Sr4Zn2As2BiSb [Cm] | r2SCAN0 (remark: doubtful: it includes the strain energy of another functional's geometry) | formation energy referenced to the Cmc21 phases of Sr2ZnAsBi and Sr2ZnAsSb: 0.522 meV atom⁻¹